Within r²SCAN, Sc6PdP2S3 [C2/m] is found to have a 44 component of the elastic stiffness tensor in Voigt notation of 82.5 GPa, a 55 component of the elastic stiffness tensor in Voigt notation of 46.1 GPa, a 66 component of the elastic stiffness tensor in Voigt notation of 45.9 GPa, a 15 component of the elastic stiffness tensor in Voigt notation of 18.2 GPa, a 25 component of the elastic stiffness tensor in Voigt notation of -9.2 GPa and a 35 component of the elastic stiffness tensor in Voigt notation of -8.6 GPa.